We ran HSE06-D3(BJ)//r²SCAN+rVV10 with a ωB97M-V cluster correction on the etch step (*Ge)2GeF2 + H2O(g) → (*Ge)GeF2(OH) + *GeH (H2O breaking the Ge-Ge back bond; once the site has reacted with 1 HF) on Ge(100)-(2×1):H with one H per dimer atom (supercell cross-section 1.28 nm²) (remark: r2SCAN+rVV10 missed its lab check on barriers) and found that its energy barrier from the adsorbed reactants to the transition state is 1.77 eV, its E(TS) − E(separated reactants) is 1.43 eV, its reverse barrier height is 1.23 eV and its overall energy barrier (largest rise from any state to a later one) is 1.77 eV.
We ran HSE06-D3(BJ)//r²SCAN+rVV10 on the reaction SnCl4 → SnCl3* + Cl* (opening one of the surface's Si-Si bonds) on Si(100)-(2×1), with one H on each dimer atom (1.18 nm² cell) (remark: r2SCAN+rVV10 missed its lab check on barriers; other bonds change too) and found that its E_a from the adsorbed state is 1.30 eV and its apparent barrier (transition state vs. separated reactants) is 0.73 eV.
We ran rev-vdW-DF2//r²SCAN+rVV10 on the reaction Mo(PhEt)2 → C16H19Mo* + H* (by C-H scission; Mo(PhEt)2 = bis(ethylbenzene)molybdenum) at a full inhibitor layer of pyridine (bound by pyridine → C5H4N* + ½ H2; 4.6 per nm²) on clean molybdenum (110) surface (simulation cell cross-section 1.54 nm²) (remark: not checked against measurements) and found that its E_a from the adsorbed state is 2.01 eV.
When the reaction N-H* + MoCl5 → N-MoCl4* + HCl on amorphous Si3N4 with 4.3 NH2 and 4.3 NH per nm² (1.16 nm² cell) is calculated with rev-vdW-DF2//r²SCAN+rVV10 (remark: r2SCAN+rVV10 missed its lab check on barriers; includes a surface proton's move; its edge-sharing tetrahedra may be unusually reactive; one patch of a glass that a learned potential made; the slab has a lower form), the E_a from the adsorbed state is 1.43 eV.
When the reaction SiH3Me → SiH2Me* + H* (SiH3Me = methylsilane) on amorphous HfO2 with 6.7 OH/nm² (simulation cell cross-section 1.19 nm²) is calculated with r²SCAN+rVV10 (remark: this method missed its lab check on barriers; one patch of a glass that a learned potential made), the E_a from the adsorbed state is 0.83 eV and the apparent barrier (transition state vs. separated reactants) is 0.23 eV.
When the etch step (*O)2SiF2 + COF2(g) → (*O)SiF3 + *OCOF (COF2 breaking the Si-O back bond; once the site has reacted with 1 HF) on amorphous SiO2 with a surface OH density of 4.1 nm⁻² (fourfold-coordinated Si, initially 1.57/1.58 Å from its F neighbors and 1.59/1.61 Å from its O neighbors, 1.61 Å bond dissociates, 1.45 nm² simulation cell) is calculated with RPBE//r²SCAN+rVV10 (remark: r2SCAN+rVV10 missed its lab check on barriers; one patch of a glass that a learned potential made; one site of one small amorphous model; the surface is metastable, as it has a lower form), the energy barrier from the adsorbed reactants to the transition state is 2.32 eV, the E(TS) − E(separated reactants) is 2.25 eV and the reverse barrier height is 2.35 eV.
We ran HSE06-D3(BJ)//r²SCAN+rVV10 on the reaction SiMe3(NMe2) → SiMe3* + NMe2* (SiMe3(NMe2) = (dimethylamino)trimethylsilane) on amorphous TiO2 with 4.1 OH per nm² (1.46 nm² cell) (remark: r2SCAN+rVV10 missed its lab check on barriers; one patch of a glass that a learned potential made) and found that its E_a from the adsorbed state is 0.92 eV and its apparent barrier (transition state vs. separated reactants) is -0.35 eV.
We ran r²SCAN+rVV10 on the reaction Ru(dmbd)(CO)3 → Ru(dmbd)(CO)2* + CO* (Ru(dmbd)(CO)3 = tricarbonyl(2,3-dimethylbutadiene)ruthenium) at a full inhibitor layer of butanal (bound by butanal → C4H7O* + ½ H2; 5.6 per nm²), less one molecule per cell, on pristine (100) surface of TiN (simulation cell cross-section 1.78 nm²) (remark: not checked against measurements; a higher saddle may lie on the way; a spectator ligand has slipped on or left its metal; from a constrained structure, not a true saddle; its electronic state is in doubt) and found that its E_a from the adsorbed state is 2.03 eV.
We ran r²SCAN+rVV10 on the reaction O-H* + SiH2I2 → O-SiH2I* + HI (first ligand exchange) on hydroxylated α-Al2O3(0001) with 15.3 bridging OH/nm² (periodic surface cell, 1.37 nm²) (remark: this method missed its lab check on barriers; the saddle covers only part of the step) and found that its E_a (relative to an intermediate) is 0.24 eV, its apparent activation energy (TS relative to the separated reactants) is -0.39 eV and its max(E_j − E_i) over all states i and later states j of the reaction path, including the desorbed state is 0.76 eV.
We ran r²SCAN on r²SCAN+rVV10 geometries on the reaction Hf-O + H2O → Hf-OH + H-O of one molecule with one Hf-O bond in Hf2Si2O5N2 in non-crystalline form (at one 2.11 Å bond taken as typical, where the attacked hafnium bonds to 4 O and 2 N and the departing oxygen to 1 Si and 2 Hf, making angles of 97° and 100° with the bond) (remark: barely checked against measurements; a learned potential made the glass; other bonds change too; probably about 0.2 eV too low, to judge by coupled cluster on molecules; the search is unsure in glasses with a metal; includes the molecule's move from another atom, where it may react more easily; the attacked bond doesn't fully break; a higher saddle may lie on the way) and found that its energy barrier relative to the most stable pre-reaction complex at the bond is 1.78 eV.
When the reaction Ge2H6(g) → Ge2H5* + H* (dissociative adsorption) at the two atoms of one dimer (bare Ge and bare Ge) on clean Si(001)-(2×1) (periodic surface cell, 2.36 nm²) is calculated with RPBE//r²SCAN+rVV10 (remark: r2SCAN+rVV10 missed its lab check on barriers; a barrierless path may exist), the activation barrier from the adsorbed state is 0.60 eV, the apparent activation energy (TS relative to the separated reactants) is 0.67 eV, the activation energy of the reverse reaction is 1.75 eV and the overall energy barrier (largest rise from any state to a later one) is 0.67 eV.
When the reaction OH* + CF3COOH → O2CCF3* + H2O (surface group's replacement) on hydroxylated MgO(111) with 13.1 bridging OH groups nm⁻² (periodic surface cell, 0.91 nm²) is calculated with r²SCAN+rVV10 (remark: not checked against measurements; a barrierless path may exist; a higher saddle may lie on the way; a lower path may exist; the saddle covers only a later part of the step; the saddle may be that of another motion), the E_a from the start of the path is 1.02 eV, the apparent activation energy (TS relative to the separated reactants) is -0.24 eV and the E_b,rev from an intermediate state is 1.12 eV.
We ran RPBE//r²SCAN+rVV10 on the reaction In(CH3)3(g) + H* → In(CH3)2* + CH4(g) (exchange with a surface group; the molecule's C atom bonds to the surface group's H atom, and the rest of the molecule stays on the surface) at a surface P atom on H:GaP(001)-2×2 (dimers with one H each, 1.18 nm² simulation cell) (remark: not checked against measurements) and found that its activation barrier from the adsorbed state is 0.53 eV, its apparent activation energy (TS relative to the separated reactants) is 0.64 eV, its reverse activation barrier measured from the adsorbed final state is 1.58 eV and its max(E_j − E_i) over all states i and later states j of the reaction path, including the desorbed state is 0.64 eV.
When the reaction EtOH → OEt* + H* (by O-H scission; EtOH = ethanol) on hydroxylated monoclinic ZrO2 (-111) surface with a bridging OH density of 4.5 nm⁻² (simulation cell cross-section 1.33 nm²) is calculated with r²SCAN+rVV10 (remark: this method missed its lab check on barriers; a lower path may exist; includes a rearrangement of the surface), the E_a from the adsorbed state is 0.52 eV.
We ran RPBE//r²SCAN+rVV10 on the reaction H(g) + H* → H2(g) (abstraction by a radical) at a surface N atom on H/GaN(000-1) (θ(H) = 3/4, in-plane cell area 1.05 nm²) (remark: r2SCAN+rVV10 missed its lab check on barriers) and found that its activation barrier from the adsorbed state is 0.22 eV, its apparent activation energy (TS relative to the separated reactants) is 0.28 eV, its reverse activation barrier measured from the adsorbed final state is 0.29 eV and its max(E_j − E_i) over all states i and later states j of the reaction path, including the desorbed state is 0.28 eV.
We ran r²SCAN+rVV10 on the reaction CHO2* → H* + CO2 at a full inhibitor layer of HCOOH (bound by HCOOH → CHO2* + ½ H2; 7.4 per nm²) on clean tungsten (110) surface (simulation cell cross-section 1.48 nm²) (remark: this method missed its lab check on layers' densities and losses; a higher saddle may lie on the way) and found that its barrier height is 1.58 eV.